Simulation summary

When the saddle point for the gas-phase SiH3N(CH3)2 + (CH3)2NNH2 → SiH3NHN(CH3)2 + HN(CH3)2 protonolysis reaction (singlet-state reaction) is calculated with ωB97X-D3(BJ), the breaking Si–N bond length is 1.89 Å, the Mayer bond index of the breaking Si···N bond is 0.75, the breaking H–N bond length is 1.35 Å, the Mayer bond index of the breaking H···N bond is 0.43, the bond-forming Si···N distance is 2.05 Å and the BO_Mayer(Si–N) of the forming bond is 0.59.